vdW-DF3-opt2 predicts that ZrSnTe (P4/nmm) has an E_form of -0.73 eV per atom.
r²SCAN gives PbPo6Te2 (R-3) a net magnetic moment μ of 0.00 Bohr magnetons per atom.
r²SCAN gives LiHfF5 (C2/c) a density of 4.49 g cm⁻³ and a cohesive energy of the solid of 5.54 eV per atom.
DD-r²SCANH with spin-orbit coupling gives scheelite-type AsLuO4 a DD-r²SCANH Eg(min. direct) − Eg(fundamental) of 0.00 eV.